DFT results

Crystal, Symmetry, System, Theory, Remark, Result
ordered Hf0.5Zr0.5O2, "Pc, no. 7", "Al–N defect pair (Al_{Hf}–N_{O}), polar orthorhombic phase, Hf and Zr in alternate (001) planes, charge +1, spin 1/2, on the O site with 2 Hf and 1 Zr at a mean 2.11 Å, about C1 symmetry, nucleus: O with 1 Al at 1.92 Å and 2 Zr at 2.05 to 2.14 Å, 2.66 Å from the atom with the most spin", DD-PBE0 on HSE06 geometries, -, "¹⁷O hyperfine coupling (Axx + Ayy + Azz)/3 -5.41 MHz; axial component of the ¹⁷O hyperfine tensor, (A∥ − A_iso)/2 -3.31 MHz; ¹⁷O NQCC 1.69 MHz; atomic spin population (Voronoi partitioning) 0.019 electrons"
α-Al2O3, -, "Ru replacing Al, charge +1, spin 1, about C1 symmetry, nucleus: O with 3 Al at 1.87 to 2.01 Å and 1 Ru at 1.93 Å, 1.93 Å from the atom with the most spin", PBEsol on HSE06 geometries, -, "¹⁷O hyperfine coupling (Axx + Ayy + Azz)/3 -1.62 MHz; axial component of the ¹⁷O hyperfine tensor, (A∥ − A_iso)/2 -5.93 MHz; ¹⁷O NQCC -3.05 MHz; atomic spin population (Voronoi partitioning) 0.123 electrons"
hexagonal GeO2, -, "F–Hf defect pair (F_{O}–Hf_{Ge}), charge 0, spin 1/2, about C1 symmetry, nucleus: O with 1 Ge at 1.73 Å and 1 Hf at 1.93 Å, 3.39 Å from the atom with the most spin", HSE06, this charge is never the stable one, "¹⁷O hyperfine coupling (Axx + Ayy + Azz)/3 -18.6 MHz; axial component of the ¹⁷O hyperfine tensor, (A∥ − A_iso)/2 -1.77 MHz; ¹⁷O NQCC -5.63 MHz; electric field gradient asymmetry parameter 0.14; atomic spin population (Voronoi partitioning) 0.026 electrons; s contribution to the site's PAW-sphere spin magnetisation 0.002 electrons"
rutile (TiO2), -, "Cr replacing Ti, charge +1, spin 1/2, about C1 symmetry, nucleus: O with 1 Cr at 1.84 Å and 2 Ti at 2.00 to 2.07 Å, 1.84 Å from the atom with the most spin", HSE06, -, "¹⁷O hyperfine coupling (Axx + Ayy + Azz)/3 4.56 MHz; axial component of the ¹⁷O hyperfine tensor, (A∥ − A_iso)/2 -8.65 MHz; ¹⁷O NQCC -3.29 MHz; electric field gradient asymmetry parameter 0.23; atomic spin population (Voronoi partitioning) -0.009 electrons; s contribution to the site's PAW-sphere spin magnetisation -0.001 electrons"
monoclinic HfO2, P21/c, "interstitial Ag, charge 0, spin 1/2, about C1 symmetry, nucleus: O with 3 Hf at 2.03 to 2.15 Å, 2.56 Å from the atom with the most spin", r2SCAN on HSE06 geometries, this charge is never the stable one; in a test radical the isotropic part was over 25% off the all-electron value, "¹⁷O hyperfine coupling (Axx + Ayy + Azz)/3 -14.8 MHz; axial component of the ¹⁷O hyperfine tensor, (A∥ − A_iso)/2 -7.25 MHz"
zircon-type HfSiO4, -, "Cu replacing Hf, charge 0, spin 3/2, about Cs symmetry, nucleus: O with 1 Si at 1.62 Å, 1 Cu at 2.18 Å and 1 Hf at 2.21 Å, 2.18 Å from the atom with the most spin, mean of 2 alike", r2SCAN on HSE06 geometries, "a lower, rearranged state exists; the ground state is unsure; in a test radical the isotropic part was over 25% off the all-electron value", "¹⁷O hyperfine coupling (Axx + Ayy + Azz)/3 -18.0 MHz; axial component of the ¹⁷O hyperfine tensor, (A∥ − A_iso)/2 -4.07 MHz"
monoclinic Ga2O3, -, "Hf–Li defect pair (Hf_{Ga}–Li_{Ga}), charge +1, spin 1, on the Ga site with 4 O at a mean 1.84 Å and the Ga site with 6 O at a mean 2.00 Å, about C1 symmetry, nucleus: O with 1 Li at 1.94 Å and 2 Ga at 2.01 to 2.02 Å, with the most spin", PBEsol on HSE06 geometries, -, "¹⁷O hyperfine coupling (Axx + Ayy + Azz)/3 -12.1 MHz; axial component of the ¹⁷O hyperfine tensor, (A∥ − A_iso)/2 -48.0 MHz; ¹⁷O NQCC -9.05 MHz; atomic spin population (Voronoi partitioning) 0.689 electrons"
α-quartz SiO2, P3221, "F on O's site next to Hf on Si's site, charge 0, spin 1/2, about C1 symmetry, nucleus: O with 2 Si at 1.62 Å, 1.62 Å from the atom with the most spin, the higher in isotropic coupling's size of 2 such", r2SCAN on HSE06 geometries, this charge is never the stable one; in a test radical the isotropic part was over 25% off the all-electron value, "¹⁷O hyperfine coupling (Axx + Ayy + Azz)/3 -73.1 MHz; axial component of the ¹⁷O hyperfine tensor, (A∥ − A_iso)/2 -17.5 MHz"
wurtzite ZnO, "P6_3mc, no. 186", "S–S defect pair (S_{O}–S_{O}), charge +1, spin 1/2, about Cs symmetry, nucleus: O with 4 Zn at 1.94 to 1.98 Å, 3.33 Å from the atom with the most spin, mean of 2 alike", DD-PBE0 on HSE06 geometries, this charge is never the stable one, "¹⁷O hyperfine coupling (Axx + Ayy + Azz)/3 -1.14 MHz; axial component of the ¹⁷O hyperfine tensor, (A∥ − A_iso)/2 -1.35 MHz; ¹⁷O NQCC -0.77 MHz; atomic spin population (Voronoi partitioning) 0.007 electrons"
bixbyite In2O3, Ia-3, "Zn on In's site next to Zr on In's site, charge +1, spin 1/2, on the In site with 6 O at a mean 2.19 Å and the In site with 6 O at a mean 2.19 Å, about C1 symmetry, nucleus: O with 1 Zn at 2.05 Å and 3 In at 2.19 to 2.24 Å, 2.86 Å from the atom with the most spin", DD-PBE0 on HSE06 geometries, -, "¹⁷O hyperfine coupling (Axx + Ayy + Azz)/3 -3.87 MHz; axial component of the ¹⁷O hyperfine tensor, (A∥ − A_iso)/2 -7.59 MHz; ¹⁷O NQCC -1.34 MHz; atomic spin population (Voronoi partitioning) 0.042 electrons"
baddeleyite (ZrO2), -, "vanadium replacing Zr, charge -2, spin 3/2, about C1 symmetry, nucleus: O with 2 Zr at 2.00 to 2.03 Å and 1 V at 2.09 Å, 2.09 Å from the atom with the most spin", PBEsol on HSE06 geometries, -, "¹⁷O hyperfine coupling (Axx + Ayy + Azz)/3 1.83 MHz; axial component of the ¹⁷O hyperfine tensor, (A∥ − A_iso)/2 0.81 MHz; ¹⁷O NQCC -0.72 MHz; atomic spin population (Voronoi partitioning) 0.034 electrons"
A-La2O3, -, "Hf–Y defect pair (Hf_{La}–Y_{La}), charge 0, spin 1/2, about C1 symmetry, nucleus: O with 1 Y at 2.23 Å and 3 La at 2.34 to 2.59 Å, part of the defect, 4.9 Å from the atom with the most spin", r2SCAN on HSE06 geometries, in a test radical the isotropic part was over 25% off the all-electron value, "¹⁷O hyperfine coupling (Axx + Ayy + Azz)/3 -2.03 MHz; axial component of the ¹⁷O hyperfine tensor, (A∥ − A_iso)/2 -0.19 MHz"
tetragonal TiSrO3, -, "Re replacing Ti, charge +1, spin 1, about C1 symmetry, nucleus: O with 1 Re at 1.91 Å, 1 Ti at 2.07 Å and 2 Sr at 2.71 to 2.72 Å, 1.91 Å from the atom with the most spin, mean of 2 alike", r2SCAN on HSE06 geometries, some of the distortion may be the host's own; in a test radical the isotropic part was over 25% off the all-electron value, "¹⁷O hyperfine coupling (Axx + Ayy + Azz)/3 -4.05 MHz; axial component of the ¹⁷O hyperfine tensor, (A∥ − A_iso)/2 -6.16 MHz"
MgO, Fm-3m, "B on Mg's site next to Ga on Mg's site, charge +1, spin 1/2, about Cs symmetry, nucleus: O with 1 Ga at 1.96 Å and 4 Mg at 1.99 to 2.12 Å, 2.76 Å from the atom with the most spin, mean of 2 alike", HSE06, this charge is never the stable one, "¹⁷O hyperfine coupling (Axx + Ayy + Azz)/3 -46.5 MHz; axial component of the ¹⁷O hyperfine tensor, (A∥ − A_iso)/2 -4.56 MHz; ¹⁷O NQCC -3.78 MHz; electric field gradient asymmetry parameter 0.66; atomic spin population (Voronoi partitioning) 0.042 electrons; s contribution to the site's PAW-sphere spin magnetisation 0.005 electrons"
zircon (ZrSiO4), -, "La–H defect pair (La_{Zr}–H_{i}), charge +2, spin 1, about C1 symmetry, nucleus: O with 1 Si at 1.66 Å and 2 Zr at 2.23 to 2.31 Å, 7.93 Å from the atom with the most spin", DD-PBE0 on HSE06 geometries, the defect's images may have set the spin's place, "¹⁷O hyperfine coupling (Axx + Ayy + Azz)/3 -30.0 MHz; axial component of the ¹⁷O hyperfine tensor, (A∥ − A_iso)/2 -33.4 MHz; ¹⁷O NQCC -5.07 MHz; atomic spin population (Voronoi partitioning) 0.403 electrons"
cubic Y2O3, Ia-3, "Zn on Y's site, charge +1, spin 1, on the Y site with 6 O at a mean 2.28 Å, about C2 symmetry, nucleus: O with 3 Y at 2.26 to 2.36 Å, with the most spin, mean of 2 alike", HSE06, "a lower, rearranged state exists", "¹⁷O hyperfine coupling (Axx + Ayy + Azz)/3 -20.8 MHz; axial component of the ¹⁷O hyperfine tensor, (A∥ − A_iso)/2 -61.1 MHz; ¹⁷O NQCC -14.9 MHz; electric field gradient asymmetry parameter 0.06; atomic spin population (Voronoi partitioning) 0.831 electrons; s contribution to the site's PAW-sphere spin magnetisation 0.011 electrons"
rutile SnO2, "P4_2/mnm, no. 136", "vanadium replacing Sn, charge 0, spin 1/2, about D2h symmetry, nucleus: O with 3 Sn at 2.05 to 2.06 Å, 3.63 Å from the atom with the most spin, mean of 4 alike", r2SCAN on HSE06 geometries, in a test radical the isotropic part was over 25% off the all-electron value, "¹⁷O hyperfine coupling (Axx + Ayy + Azz)/3 -0.80 MHz; axial component of the ¹⁷O hyperfine tensor, (A∥ − A_iso)/2 -0.17 MHz"
sinoite (Si2N2O), -, "N–O defect pair (N_{O}–O_{N}), charge -1, spin 1/2, about C1 symmetry, nucleus: O with 2 Si at 1.62 Å, 3.5 Å from the atom with the most spin", HSE06, this charge is never the stable one, "¹⁷O hyperfine coupling (Axx + Ayy + Azz)/3 -7.35 MHz; axial component of the ¹⁷O hyperfine tensor, (A∥ − A_iso)/2 -1.42 MHz; ¹⁷O NQCC -5.47 MHz; electric field gradient asymmetry parameter 0.06; atomic spin population (Voronoi partitioning) 0.036 electrons; s contribution to the site's PAW-sphere spin magnetisation 0.001 electrons"